Computed values

PET-OMAD-S+D3(BJ) (machine-learned potential) gives CdZn3S3Te (P3m1) an elastic constant C44 of 17.92 GPa, a Poisson's ratio (Hill average) of 0.353, a longitudinal speed of sound in a polycrystal of 4.305 km/s, a transverse speed of sound in a polycrystal of 2.051 km/s and an elastic Debye temperature of 246.5 K.
PET-OMat-S (machine-learned potential) predicts that B2CS (I-42d) has an elastic constant C44 of 228.1 GPa, a Poisson's ratio (Hill average) of 0.133, a longitudinal speed of sound in a polycrystal of 12.71 km/s, a transverse speed of sound in a polycrystal of 8.274 km/s and an elastic Debye temperature of 1305 K.
MACE-MPA-0 (machine-learned potential) predicts that KLuO2 (P63/mmc) has an elastic constant C44 of 31.56 GPa, a Poisson's ratio (Hill average) of 0.253, a longitudinal speed of sound in a polycrystal of 4.844 km/s, a transverse speed of sound in a polycrystal of 2.784 km/s and an elastic Debye temperature of 369.1 K.
DFT (PBEsol) gives La2ZnSi (Fm-3m) an elastic constant C44 of 39.36 GPa, a Drude plasma energy (mean over directions) of 3.763 eV, a resistivity times mean free path, ρλ (mean over directions) of 18.21 10⁻¹⁶ Ω m², a Poisson's ratio (Hill average) of 0.303, a longitudinal speed of sound in a polycrystal of 3.992 km/s and a transverse speed of sound in a polycrystal of 2.122 km/s.
DFT (PBEsol) predicts that In3Ga3As4P2 (P3m1) has an elastic constant C44 of 29.91 GPa, a Poisson's ratio (Hill average) of 0.276, a Vickers hardness (empirical estimate) of 5.119 GPa, a longitudinal speed of sound in a polycrystal of 4.601 km/s, a transverse speed of sound in a polycrystal of 2.560 km/s and an elastic Debye temperature of 292.3 K.
PET-MAD-S 1.6 (machine-learned potential) predicts that SrPt3Ga2 (P6/mmm) has an elastic constant C44 of 62.56 GPa, a Poisson's ratio (Hill average) of 0.274, a longitudinal speed of sound in a polycrystal of 4.258 km/s, a transverse speed of sound in a polycrystal of 2.377 km/s and an elastic Debye temperature of 298.4 K.
DFT-LDA gives NbCoSi (F-43m) an elastic constant C44 of 116.9 GPa, a Poisson's ratio (Hill average) of 0.272, a longitudinal speed of sound in a polycrystal of 7.321 km/s, a transverse speed of sound in a polycrystal of 4.096 km/s and an elastic Debye temperature of 561.7 K.
PET-OMAD-S (machine-learned potential) gives Cd4SSe3 (P-4m2) an elastic constant C44 of 21.75 GPa, a Poisson's ratio (Hill average) of 0.371, a longitudinal speed of sound in a polycrystal of 3.658 km/s, a transverse speed of sound in a polycrystal of 1.654 km/s and an elastic Debye temperature of 184.6 K.